Computed values

formula & symmetry & functional & remark & result \\
\hline
Hg$_2$BeTe$_3$ & P3m1 & DFT (PBEsol) & doubtful: the k-mesh, or the interpolation on it, may be too coarse & elastic constant C44 15.72 GPa; Poisson's ratio (Hill average) 0.349; longitudinal speed of sound in a polycrystal 3.012 km/s; transverse speed of sound in a polycrystal 1.452 km/s; elastic Debye temperature 155.9 K \\
Ti$_3$TaCo$_8$ & R3m & PET-OMat-S (machine-learned potential) & - & elastic constant C44 91.90 GPa \\